Computed values

CuCoScF7 (P-1) by r²SCAN+U -> largest site-resolved magnetic moment 2.64 μB, magnetisation μ$_{0M}$ 0.02 T, ferromagnetic stabilization energy relative to the lowest competing magnetic order -16 meV per magnetic atom
wolframite-type manganese tungstate by r²SCAN+U -> largest site-resolved magnetic moment 4.18 μB, magnetisation μ$_{0M}$ 0.00 T, ferromagnetic stabilization energy relative to the lowest competing magnetic order -6 meV per magnetic atom; vs experiment: ordered moment 4.42 μB (for Mn)
monoclinic NbMo$_2$O$_6$ (Pc) by r²SCAN+U -> largest site-resolved magnetic moment 1.67 μB, magnetisation μ$_{0M}$ 0.00 T, ferromagnetic stabilization energy relative to the lowest competing magnetic order -6 meV per magnetic atom
orthorhombic NbMn$_5$Ru$_4$ (Cmmm) by r²SCAN -> largest site-resolved magnetic moment 3.49 μB, magnetisation μ$_{0M}$ 0.00 T, modulus of the electron spin polarization P(E$_F$) 0.00 %
Ba2ZnCoO4 (P3121) by r²SCAN+U -> largest site-resolved magnetic moment 2.41 μB, magnetisation μ$_{0M}$ 0.00 T, ferromagnetic stabilization energy relative to the lowest competing magnetic order -3.3 meV per magnetic atom
rhombohedral ordered Cs$_{1.5}$Rb$_{0.5}$O$_3$ (R-3c) by r²SCAN+rVV10 (remark: the magnetic order is undecided) -> largest site-resolved magnetic moment 0.23 μB, magnetisation μ$_{0M}$ 0.11 T, modulus of the electron spin polarization P(E$_F$) 100 %, ferromagnetic stabilization energy relative to the lowest competing magnetic order 2 meV per magnetic atom
monoclinic Zn$_3$AlCrN$_4$ (P2$_1$/c) by r²SCAN+rVV10 -> largest site-resolved magnetic moment 2.53 μB, magnetisation μ$_{0M}$ 0.00 T, ferromagnetic stabilization energy relative to the lowest competing magnetic order -4 meV per magnetic atom
VBrF2 (I41/amd) by r²SCAN+U -> largest site-resolved magnetic moment 1.52 μB, magnetisation μ$_{0M}$ 0.29 T, ferromagnetic stabilization energy relative to the lowest competing magnetic order 7 meV per magnetic atom
trigonal Nb$_6$Mn$_6$ZnGaSi$_4$ (P3) by r²SCAN -> largest site-resolved magnetic moment 3.31 μB, magnetisation μ$_{0M}$ 0.74 T, modulus of the electron spin polarization P(E$_F$) 41 %, ferromagnetic stabilization energy relative to the lowest competing magnetic order 32 meV per magnetic atom
monoclinic Ag$_2$Ta$_2$Se$_5$ (P2$_1$/m) by r²SCAN+rVV10 -> largest site-resolved magnetic moment 0.39 μB, magnetisation μ$_{0M}$ 0.00 T, ferromagnetic stabilization energy relative to the lowest competing magnetic order -32 meV per magnetic atom
orthorhombic MnSnS$_2$ (Pnma) by r²SCAN+rVV10 -> largest site-resolved magnetic moment 4.09 μB, magnetisation μ$_{0M}$ 0.00 T, ferromagnetic stabilization energy relative to the lowest competing magnetic order -105 meV per magnetic atom
CrSnS3 (R3c) by r²SCAN -> largest site-resolved magnetic moment 2.72 μB, magnetisation μ$_{0M}$ 0.28 T, modulus of the electron spin polarization P(E$_F$) 11 %, ferromagnetic stabilization energy relative to the lowest competing magnetic order 77 meV per magnetic atom
tetragonal V$_5$Sn$_2$Sb (I4/mcm) by r²SCAN -> largest site-resolved magnetic moment 2.21 μB, magnetisation μ$_{0M}$ 0.00 T, modulus of the electron spin polarization P(E$_F$) 0.00 %
orthorhombic LiCuMg$_5$NiO$_8$ (Immm) by r²SCAN+U -> largest site-resolved magnetic moment 1.70 μB, magnetisation μ$_{0M}$ 0.00 T, ferromagnetic stabilization energy relative to the lowest competing magnetic order -14 meV per magnetic atom
triclinic Ag$_5$TiS$_4$ (P-1) by r²SCAN+rVV10 (remark: the magnetic order is undecided) -> largest site-resolved magnetic moment 0.42 μB, magnetisation μ$_{0M}$ 0.03 T, modulus of the electron spin polarization P(E$_F$) 96 %, ferromagnetic stabilization energy relative to the lowest competing magnetic order 0.0 meV per magnetic atom
MnFeSn (Cmcm) by r²SCAN -> largest site-resolved magnetic moment 3.69 μB, magnetisation μ$_{0M}$ 0.00 T, modulus of the electron spin polarization P(E$_F$) 0.00 %, ferromagnetic stabilization energy relative to the lowest competing magnetic order -8.1 meV per magnetic atom
monoclinic SrLaMnSbO$_6$ (Pc) by r²SCAN+U -> largest site-resolved magnetic moment 4.21 μB, magnetisation μ$_{0M}$ 0.00 T, ferromagnetic stabilization energy relative to the lowest competing magnetic order -14 meV per magnetic atom
triclinic AgAuCF$_6$ (P-1) by r²SCAN+rVV10 -> largest site-resolved magnetic moment 0.33 μB, magnetisation μ$_{0M}$ 0.00 T, modulus of the electron spin polarization P(E$_F$) 0.00 %, ferromagnetic stabilization energy relative to the lowest competing magnetic order -22 meV per magnetic atom
monoclinic lithium iron fluorosulfate (C2/c) by r²SCANh -> largest site-resolved magnetic moment 3.37 μB, magnetisation μ$_{0M}$ 0.00 T, ferromagnetic stabilization energy relative to the lowest competing magnetic order -4 meV per magnetic atom
Fe2HfSe4 (C2/m) by r²SCAN+rVV10 -> largest site-resolved magnetic moment 3.42 μB, magnetisation μ$_{0M}$ 0.00 T, ferromagnetic stabilization energy relative to the lowest competing magnetic order -63 meV per magnetic atom
Sc3Co4Pd2In2Sn (Immm) by BEEF-vdW (remark: the magnetic order is undecided) -> largest site-resolved magnetic moment 0.99 μB, magnetisation μ$_{0M}$ 0.18 T, modulus of the electron spin polarization P(E$_F$) 50 %, ferromagnetic stabilization energy relative to the lowest competing magnetic order 3 meV per magnetic atom
monoclinic SrCuAsF$_7$ (Pc) by r²SCAN+rVV10 -> largest site-resolved magnetic moment 0.73 μB, magnetisation μ$_{0M}$ 0.00 T, ferromagnetic stabilization energy relative to the lowest competing magnetic order -10 meV per magnetic atom
orthorhombic Zn$_2$GaMoN$_4$ (Pmn2$_1$) by r²SCAN -> largest site-resolved magnetic moment 0.45 μB, magnetisation μ$_{0M}$ 0.00 T, ferromagnetic stabilization energy relative to the lowest competing magnetic order -1 meV per magnetic atom
orthorhombic Li$_4$CoFeS$_4$ (I222) by r²SCAN -> largest site-resolved magnetic moment 3.29 μB, magnetisation μ$_{0M}$ 0.00 T, ferromagnetic stabilization energy relative to the lowest competing magnetic order -21.7 meV per magnetic atom